Computed values

MgZnO₂ (space group I4₁/amd, #141), neutral vacancy on the Mg sublattice (VMg), 32 atoms per supercell by optB88-vdW (remark: doubtful: the moment doesn't fit the electron count, so bands are partly filled on this k-mesh) -> cell spin magnetic moment 1 Bohr magnetons, largest local spin magnetic moment μ_spin 0.143 Bohr magnetons